* bixbyite In2O3 (Ia-3), Hf on In's site next to interstitial F, charge +1, spin 1/2, on the In site with 6 O at a mean 2.19 Å, about C1 symmetry, nucleus: In with 6 O at 2.11 to 2.34 Å, 2.34 Å from the atom with the most spin: PBEsol on HSE06 geometries (remark: a lower, rearranged state exists; the isotropic part lacks core polarization) ¹¹⁵In isotropic hyperfine constant -48.2 MHz, axial component of the ¹¹⁵In hyperfine tensor, (A∥ − a$_{iso}$)/2 -1.11 MHz
* InGaZnO$_{4}$ (#10), Re on the Ga site ($\mathrm{Re_{Ga}}$), Ga and Zn ordered in rows, charge +2, spin 1, about Cs symmetry, nucleus: In with 6 O at 2.15 to 2.31 Å, 3.69 Å from the atom with the most spin: r²SCAN on HSE06 geometries (remark: the isotropic part lacks core polarization) ¹¹⁵In isotropic hyperfine constant 34.6 MHz, axial component of the ¹¹⁵In hyperfine tensor, (A∥ − a$_{iso}$)/2 2.06 MHz